formula  symmetry  case  functional  remark  result  expt.
Pb2SSe  R-3m, no. 166  substitutional Bi on the Pb site (Bi_Pb), +1.5% (0001) biaxial strain ({111} of the parent cubic lattice), 1 out of 14 replaced  DFT (PBEsol)  doubtful  substitution energy 0.35 eV  -
Co2FeSi  Fm-3m, no. 225  (110)-oriented surface, 7.8 Å slab  WC  -  density of states within about 0.2 eV of the Fermi level 0.621 states/eV per atom; spin polarisation near the Fermi level -17.76 %; largest spin moment on one atom 2.865 μB  -
Rb4TiSe4  P-43m, no. 215  neutral Rb self-interstitial (Rb_i), relative to the pure elements, supercell of 36 atoms  DFT (PBE)  doubtful: it includes the strain energy of another functional's geometry  formation energy 1.32 eV  -
Pt3S2Se4  C2/m, no. 12  neutral Pt vacancy (V_Pt) (next to 1 S and 5 Se), relative to the pure elements, supercell of 27 atoms  PET-OMat-S (machine-learned potential)  doubtful: it includes the strain energy of another functional's geometry  formation energy 2.57 eV  -
rock-salt stannous telluride  Fm-3m, no. 225  substitutional Cu on the Sn site (Cu_Sn), 1/16 substitution  DFT (PBEsol)  -  lattice constant a 6.266 Å; mean distance from the doped site to its 6 nearest neighbours 2.946 Å; change in volume per atom -0.572 %  -
Cu2ZnSnSe3S  P1, no. 1  -  DFT (PBEsol)  -  energy of mixing from Cu2ZnSnS4 and Cu2ZnSnSe4 in the I-4 structure 2.274 meV/atom  -
Sc3In2N5  C2/m  (100) surface, 18.6 Å film  rev-vdW-DF2  -  ionization energy 4.08 eV  -
RuCoAl2  I4/mmm, no. 139  -  r2SCAN meta-GGA  doubtful  density of states within about 0.4 eV of the Fermi level 0.419 states/eV per atom  -
TaMoS3Se  P3m1, no. 156  -  r2SCAN+rVV10  -  density of states within about 0.4 eV of the Fermi level 0.341 states/eV per atom  -
trigonal barium silicide  P-3m1, no. 164  substitutional Sr on the Ba site (Sr_Ba), 1/9 substitution  DFT-LDA  doubtful: it includes the strain energy of another functional's geometry  substitution energy 0.14 eV  -
BaPbZr2O6  P4/mmm, no. 123  -  r2SCAN meta-GGA  -  mean electron effective mass 0.73 m_e  -
pseudobrookite magnesium dititanate  -  (001)-oriented surface, 10.1 Å slab  DFT (PBE)  -  mean distance to the nearest neighbour 1.853 Å; distance between the film's outermost nuclei 9.072 Å; shortest distance between two atoms 1.688 Å  -
InGa5N6  P3m1, no. 156  -  DFT (PBEsol)  -  calculated widest gap near the Fermi level 0.635 eV; calculated gap between filled and empty levels 0.635 eV  -
sphalerite zinc monoselenide  -  -  DFT (PBEsol)  doubtful  static dielectric constant 10.4  static permittivity 9.1 (cubic, 300 K)
WRuO4  Cmmm, no. 65  (100)-oriented surface, 10.1 Å slab  r2SCAN meta-GGA  -  density of states within about 0.2 eV of the Fermi level 0.531 states/eV per atom  -
iron monosulfide (FeS)  -  free-standing 2D crystal  DFT-LDA  -  lattice constant a 3.519 Å; mean distance to the nearest neighbour 2.133 Å; height between the outermost atoms 2.410 Å; mean distance from S to its 4 nearest neighbours 2.133 Å  -